Calculated properties

HSE06 predicts that a neutral Ga_As center (next to 1 Al and 3 Ga) in AlGa₂As₃ (space group P3m1) (54-atom cell) has a highest spin magnetic moment among all atomic sites of 0.287 μ_B.
HSE03 gives a two-dimensional (2D) nanosheet of FeCr₂InO₄Cl₄ (remark: not the ground state) a highest spin magnetic moment among all atomic sites of 4.011 μ_B.
LDA+U predicts that a two-dimensional (2D) nanosheet of CdCl2-type CoCl₂ (space group R3̄m) (2 layers) has a highest spin magnetic moment among all atomic sites of 2.539 μ_B.
AM05 predicts that CrN (space group I4/mmm) has a highest spin magnetic moment among all atomic sites of 2.075 μ_B. Experiment gives CrN (NaCl type) an ordered moment of 2.4 μB (for Cr, low temperature, neutron diffraction).
BLYP predicts that a F_O center (site 5 of 5) in Al₂GeSiO₇ (space group Cm) (14.3% F) (remark: doubtful: differences from other cells or methods may come from unequal k-meshes, smearings or other settings) has a highest spin magnetic moment among all atomic sites of 0.117 μ_B.
r²SCAN predicts that vacancy-ordered double perovskite MoCs₂Cl₆ has a highest spin magnetic moment among all atomic sites of 1.421 μ_B.
PBEsol gives a neutral V vacancy (site 1 of 2) in HfTiV2O8 (space group Cmm2) (24-atom cell) (remark: doubtful) a highest spin magnetic moment among all atomic sites of 0.003 μ_B.
PBE gives RuScCaSrO₆ (space group R3) a highest spin magnetic moment among all atomic sites of 1.941 μ_B and a Sr₂ScRuO₆–Ca₂ScRuO₆ mixing energy (R3̄ endmembers as reference) of 7.265 meV per atom.
PBE gives VMgPBr (space group P4/mmm) a highest spin magnetic moment among all atomic sites of 2.562 μ_B.
LDA predicts that a sheet of CrSBr (space group Pmmn) (2 layers) has a highest spin magnetic moment among all atomic sites of 2.713 μ_B.
PBEsol gives H₄Pb₂CuO₄Br₂ (space group P4mm) a highest spin magnetic moment among all atomic sites of 0.607 μ_B.
WC gives Ni₅Cu₃ (space group I4/mmm) a highest spin magnetic moment among all atomic sites of 0.426 μ_B.
PW91 predicts that EuS (space group Fm3̄m) has a highest spin magnetic moment among all atomic sites of 6.723 μ_B.
PBEsol gives the (100) NbCrO₄ surface (space group I4̄m2) (7.7 Å film) a highest spin magnetic moment among all atomic sites of 2.757 μ_B.
r2SCAN+rVV10 predicts that a sheet of MnC2O6 (space group P21/c) (2 layers) has a highest spin magnetic moment among all atomic sites of 3.032 μ_B.
PBEsol predicts that Si12CN15 (space group P3) has a highest spin magnetic moment among all atomic sites of 0.355 μ_B.
HSE03 gives Cr₂SbBr₂I (space group Pmm2) a highest spin magnetic moment among all atomic sites of 3.667 μ_B.
HSE06 predicts that a two-dimensional (2D) nanosheet of MnCdCl₄ (space group C2/m) (2 layers) has a highest spin magnetic moment among all atomic sites of 4.578 μ_B.
PBE0 gives Pb substituting for In (next to 1 As and 3 P) in CuPt-ordered In2PAs (space group R3m) (1 in 14) a highest spin magnetic moment among all atomic sites of 0.059 μ_B.
rSCAN predicts that an In_Mo center in a sheet of ordered W₀.₅Mo₀.₅S₂ (under +1% of biaxial strain in its plane, 25% In) has a highest spin magnetic moment among all atomic sites of 0.342 μ_B.
PBE+D3 predicts that a neutral P_Be center in BeK₄PAs (space group R3m) (28-atom cell) has a highest spin magnetic moment among all atomic sites of 0.365 μ_B.
RPBE predicts that the (001) Cr₂VO₆ surface (space group P4₂/mnm) (12.8 Å film) has a highest spin magnetic moment among all atomic sites of 2.285 μ_B.
PBEsol predicts that Zn₁₂Mg₁₂S₁₁ClSe₁₂ (space group P3m1) (remark: doubtful) has a highest spin magnetic moment among all atomic sites of 0.000 μ_B.
PBE predicts that KMnS2 (space group C2/c) has a highest spin magnetic moment among all atomic sites of 1.613 μ_B, a GH of 11.41 GPa, an E_VRH of 29.36 GPa, a Poisson's ratio (Hill) of 0.286, an aggregate compressional wave velocity VP of 3.790 km/s and a transverse acoustic velocity vT in polycrystalline form of 2.075 km/s.